First-principles data

Ru-doped Σ3 (111)[1-10] symmetric tilt grain boundary of fcc Rh, 1 solute atom per 0.75 nm²; PBEsol (remark: the same calculation in r2SCAN missed its lab check); segregation energy from a substitutional site in bulk Rh (negative if bound) (most stable site): -0.02 eV